Simulation summary

| formula | symmetry | system | experimental value | functional | remark | result |
|---|---|---|---|---|---|---|
| anhydrite (CaSO4) | - | (100) slab | - | RPBE | relaxed again to a volume 12% larger than its try's | adsorption energy of H by RPBE 1.62 eV |
| TiPt2Cu | I4/mmm, no. 139 | - | - | DFT-r2SCAN | - | shear modulus 95 GPa; Young's modulus 249 GPa |
| cubic NbC | - | - | density 7.8 g/cm³ (face-centred cubic), cohesive energy 1570 kJ/mol (B1) | DFT-r2SCAN | - | density 7.74 g/cm³; energy above competing phases 5 meV/atom; cohesive energy 7.66 eV/atom; states at Fermi level 0.35 per eV per atom |
| Ag2InGaS4 | I-4 | - | - | DD-r²SCANH with spin-orbit coupling | - | calculated band gap 2.17 eV |
| Zr5Sb3P | P6_3/mcm, no. 193 | (10-10) slab | - | DFT-r2SCAN | - | surface energy 1.21 J/m2 |
| L12 Pd3Sn | Pm-3m | - | - | r²SCAN+rVV10 | - | density 11.50 g/cm³; energy above competing phases -46 meV/atom; cohesive energy 4.73 eV/atom; states at Fermi level 0.21 per eV per atom |
| Y6Al2N | Fm-3m | (110) surface | - | r²SCAN+rVV10 | perhaps lowered by a distortion | surface energy 1.35 J/m2 |
| face-centered cubic Nd | - | - | - | DFT-r2SCAN | 4f moments left out | magnetic moment 0.00 μB/atom |
| NaSCN | Pnma, no. 62 | - | density 1.73 g/cm³ (rhombic, 293 K) | DFT-r2SCAN | - | density 1.79 g/cm³; energy above competing phases 60 meV/atom; cohesive energy 4.56 eV/atom |
| LiHg3 | P6_3/mmc, no. 194 | - | - | DFT-PBEsol | - | density 12.52 g/cm³; energy above competing phases -9 meV/atom; states at Fermi level 0.27 per eV per atom |
| La8CuGa7O24 | P-1, no. 2 | - | - | DFT-HSE06 | - | formation energy -2.69 eV/atom |
| Pr2Ni2Ag | Cmmm, no. 65 | - | - | DFT-r2SCAN | - | volume 21.4 Å³/atom |
| N-phase NaNbO3 | - | - | - | DFT-r2SCAN | - | magnetic moment 0.00 μB/atom |
| In4SeS5 | P3m1, no. 156 | - | - | r²SCAN+rVV10 | - | formation energy -0.73 eV/atom |
| ZrAu | P4/mmm, no. 123 | - | - | r²SCAN+rVV10 | - | volume 19.4 Å³/atom |
| ScOsB2 | Pnma | - | - | DFT-r2SCAN | - | bulk modulus 240 GPa |
| La5Te7 | C2/m | (001) surface | - | RPBE | on the first side of (001), O next to La, H to La and Te | barrier to splitting gaseous H2O in RPBE 0.23 eV; barrier to splitting adsorbed H2O in RPBE 0.94 eV; transition-state energy for splitting H2O in RPBE 0.235 eV; energy of H2O's fragments side by side in RPBE -0.13 eV |
| MgTi4Co5 | R-3m, no. 166 | - | - | r²SCAN+rVV10 | - | bulk modulus 153 GPa |
| Mg7Al22O40 | Cm, no. 8 | ion: Mn2+ | - | r²SCAN+U, scaled to measurement | - | energy of Mn²⁺'s emission from r2SCAN+U 2.275 eV |
| InSnSe | R-3m, no. 166 | - | - | DFT-HSE06 | - | calculated band gap 0.00 eV |
| Ba2Sc2O5 | Pbam | - | - | derived from a search for surface states (r²SCAN) | may differ on a face or cut of like energy | share of the crystal's semilocal gap that the face keeps 90 % |
| FeGa31Sb24As8 | Cm, no. 8 | - | - | r²SCAN+rVV10 | - | formation energy -0.23 eV/atom |
| Ba3(PO4)2 | R-3m, no. 166 | - | - | DFT-HSE06 | - | calculated band gap 7.00 eV |
| rhombohedral BaBiO3 | R-3, no. 148 | - | BaBiO3 (orthorhombic): density 7.88 g/cm³ | DFT-r2SCAN | - | density 7.89 g/cm³; cohesive energy 4.54 eV/atom |
| SrSm2O4 | Fd-3m, no. 227 | - | - | DFT-HSE06 | 4f levels left out | calculated band gap 5.07 eV |
| Ta2Nb3 | Fmmm, no. 69 | carbon at an interstitial site | - | DFT-r2SCAN | - | binding energy of one added C atom 1.19 eV; volume that one added C atom takes up 8.9 Å³; change of the cell's net moment with one C atom added 0.00 μB |
| Hg2InBi5 | Cm, no. 8 | (20-1) slab | - | r²SCAN+rVV10 | - | surface energy 0.43 J/m2 |
| Zr4Si3Sb5 | P-42m | - | - | DFT-r2SCAN | - | shear modulus 79 GPa; Young's modulus 190 GPa |
| Ca2NiCoSi4O12 | C2, no. 5 | (110) slab | - | r²SCAN+U | - | adsorption energy of NH3 on a metal or metalloid ion -1.27 eV |
| FeAl6 | Cmcm, no. 63 | (110) slab, ISPIN = 1 | - | DFT-r2SCAN | - | surface energy 1.32 J/m2 |
| K3Pt7B2 | R-3m, no. 166 | - | - | DFT-r2SCAN | - | formation energy -0.37 eV/atom |
| Ti5Nb2O14 | Cmmm, no. 65 | neutral oxygen-site vacancy | - | DFT-r2SCAN | - | change of the net moment by a vacancy 2.73 μB |